Calculated properties

crystal  space group  system  method  remark  result
NbRu5CoAl5  I-4m2  at 12 GPa  rev-vdW-DF2  -  computed energy band gap 0.00 eV
tetragonal Cu2NiSn  P4/mmm  -1.5% [110] uniaxial strain  WC  -  electronic density of states near the Fermi level (within about 0.2 eV) 0.430 states/eV per atom; average vF 7.204 10⁵ m/s; elastic strain energy 1.706 meV/atom; uniaxial stress σ (positive in tension) -2.879 GPa
monoclinic SnPt3Se8  C2/m  shear strain of +3.38% between the [010] and [100] directions  r²SCAN+D3(BJ)  -  computed lowest direct band-gap energy E_dir 0.694 eV
tetragonal VNbTaO6  P4_2nm  ferromagnetic order  PBEsol  -  heat of formation -2.65 eV per atom
cubic ZnNbF6  Fm-3m  ε_biax = -0.5% in the (001) plane  PBEsol  doubtful: the average over energy may be far from the value at the Fermi level itself, and can even change the other way  electronic density of states near the Fermi level (within about 0.2 eV) 1.814 states/eV per atom
MnMo7  P4/mmm  -0.8% biaxial strain in the (100) plane  v2-sregTM  -  magnetization M 0.22 μB/atom
tetragonal TiMoHfO9  P4mm  -  PBEsol  -  heat of formation -1.82 eV per atom
RbPbGeO3F  P-6m2  -  PBEsol  -  heat of formation -1.54 eV per atom
tetragonal La2Ti2O5Se2  I4/mmm  in the La2Hf2O5Se2 lattice  r2SCAN  -  nearest-neighbor distance averaged over all atoms 2.249 angstrom; mean bond length between the Ti site and its 5 nearest neighbours 2.008 angstrom
monoclinic In3GaTeSe3  Pm  ordered Pm structure with 33% unlike-atom pairs  HSE06+D3(BJ)  -  computed energy band gap 0.73 eV
β-O  R-3m  -  r²SCANh  -  magnetization M 1.00 μB/atom
ZrPdAg  I4mm  -  rMS-RPBEl  -  computed energy band gap 0.00 eV
rhombohedral GeSb2Te4  R-3m  -  PET-OMat-S (machine-learned potential)  -  mean atomic volume 30.0 Å^3/atom
trigonal Hf10In6N  P-31m  -  PET-OMat-S (machine-learned potential)  -  lowest zone-center optical phonon frequency (negative if imaginary) 25.80 1/cm
Bi2Sb2STe5  P2/m  +0.5% biaxial strain in the (001) plane  TASK  -  computed energy band gap 0.63 eV
tetragonal InSe  I4/mmm  ε_biax = -3% in the (110) plane  PBEsol  -  electronic density of states near the Fermi level (within about 0.2 eV) 0.139 states/eV per atom; elastic strain energy 22.70 meV/atom; mean biaxial stress (tension positive) -5.424 GPa